Simulation summary

## intermetallic Ir6CoNi (C2/m), neutral V_Ir (next to 2 Co, 8 Ir and 2 Ni), 32-atom host supercell
PBEsol+DMFT results
long-time d-shell moment in the paramagnet (maximum over sites): 0.639 μ_B
maximum equal-time d-shell moment: 1.602 μ_B

## tantalum palladium telluride (TaPd6Te) (P4/mmm), neutral V_Te, 32-atom host supercell
r²SCAN+SOC results
average DOS within approximately ±0.4 eV of the Fermi level: 0.465 states/eV per atom